{"compound": "SiHCl₂ on Ni/Si-terminated NiSi(111) + 0.6 iPr-dad/nm² precoverage", "system": "1.54 nm² cell, iPr-dad: 1,4-diisopropyl-1,4-diazabutadiene", "method": "rev-vdW-DF2", "remark": "this method missed its lab check on clean surfaces", "formation energy w.r.t. HCl(g) + SiH₄(g) + H₂(g) [eV]": -2.81}
{"compound": "hydroxylated wurtzite ZnO(0001), with 5.6 bridging OH per nm²", "system": "recoil ejection of Zn from the surface, kick along the outward normal to the Zn atom, which has 4 Zn-O bonds to the surface and lies 2.37 Å below the highest atom, 1.08 nm² cell at 0 K, one trajectory after a recoil of 12.24 eV, the departing fragment being the kicked atoms with any ligands that hung on them, less any that have broken away", "method": "r2SCAN molecular dynamics", "E_kin,n of the outgoing fragment at 91.23 fs [eV]": 2.48, "E_kin,n of the outgoing fragment at 109.23 fs [eV]": 2.69, "E_kin,n of the outgoing fragment at 127.23 fs [eV]": 2.04}
{"compound": "HfZrO4", "space_group": "Pc", "system": "C on O's site next to Sr on Hf's site, polar orthorhombic phase, Hf and Zr in alternate (001) planes, charge -1, spin 1/2, on the O site with 2 Hf and 1 Zr at a mean 2.11 Å, about C1 symmetry, nucleus: O with 1 C at 1.45 Å, 2 Zr at 2.27 to 2.28 Å and 2 Hf at 2.28 to 2.60 Å, 1.45 Å from the atom with the most spin", "method": "PBEsol on HSE06 geometries", "isotropic ¹⁷O hyperfine constant A_iso [MHz]": -3.61, "anisotropic ¹⁷O hyperfine coupling constant b (A∥ = a + 2b) [MHz]": -13.9, "¹⁷O quadrupolar coupling constant CQ [MHz]": -6.46, "Voronoi spin population of the atom [electrons]": 0.089}
{"compound": "amorphous Ga-Zn-O with Ga:Zn = 1:1", "system": "O atom (bonded to 1 Ga and 2 Zn; 3.96 Å from the defect) at an O vacancy holding one H (charge +1; as H on metal; the missing O was bonded to 2 Ga and 1 Zn; nearest metals Ga at 1.8 Å, Ga at 2.7 Å, Zn at 3.0 Å, Zn at 3.5 Å and Ga at 3.6 Å)", "method": "HSE06 on r2SCAN geometries", "remark": "such values missed their lab check; a learned potential made the glass", "¹⁷O NMR quadrupolar coupling parameter C_Q [MHz]": 5.57}
{"compound": "tetragonal SrTiO3", "space_group": "I4/mcm", "system": "Na on Sr's site next to Sc on Ti's site, charge -1, spin 1/2, about C1 symmetry, nucleus: Sc with 6 O at 2.03 to 2.09 Å, part of the defect, 4.32 Å from the atom with the most spin", "method": "r2SCAN on HSE06 geometries", "remark": "not checked against measurements; this charge is never the stable one; some of the distortion may be the host's own", "CQ(⁴⁵Sc) [MHz]": 5.45}
{"compound": "α-quartz SiO2", "space_group": "P3221", "system": "Hf on Si's site next to interstitial Na, net spin 1 μB at charge 0 and 0 μB at charge -1", "method": "DD-r2SCAN", "remark": "one charge is never the lowest (negative U)", "mass-weighted displacement ΔQ between charge states 0 and -1 [amu^½ Å]": 16.44, "peak atomic displacement for the 0/-1 charge-state pair [Å]": 1.52}
{"compound": "second transition state in the aqueous oxidation of the Ge-Si bond of Ge(OH)2-Si on an edge of a ten-atom cage cut from silicon and capped with H, as on a (100) face, with Si elsewhere (a cluster model of SiGe) by H2O2", "system": "3 further explicit waters, etchant at 1 mol/L, multistep oxidation; at this point: Ge-Si breaks and H transfer", "method": "ωB97M-V/SMD//B3LYP-D4", "Ge-Si Wiberg bond order (bond to the leaving group)": 0.36, "IAO net charge q(Ge) of the central atom [e]": 0.54, "IAO charge on the leaving Si [e]": 0.55}
{"compound": "amorphous phase of In-Ga-Zn-O with 10:1:1 cation stoichiometry", "system": "O atom (neighbours In at 2.05 Å (which has 6 O), In at 2.10 Å (5 O), In at 2.10 Å (5 O); 2.07 Å from the defect) at an O vacancy (charge +2; the missing O was bonded to 3 In; nearest metals In at 1.8 Å, In at 2.4 Å, In at 2.5 Å, In at 3.2 Å and In at 3.3 Å), 1 eV broadening, energy scale calibrated to ZnO's measured peak", "method": "r2SCAN with half a core hole", "remark": "such values missed their lab check; a learned potential made the glass", "leading-edge position of the O K-edge XAS at σ_abs = 0.25 Mb [eV]": 530.94, "normalized first moment of the O K-edge XAS spectrum over 528–548 eV [eV]": 538.71, "position of the 1st of 5 absorption peaks at the O K edge [eV]": 532.4, "absorption peak position E_peak at the O K edge (peak 2 of 5) [eV]": 534.2, "energy of the 3rd of 5 absorption maxima at the oxygen K edge [eV]": 537.1, "4th peak energy in O K-XANES (of 5 peaks) [eV]": 542.2}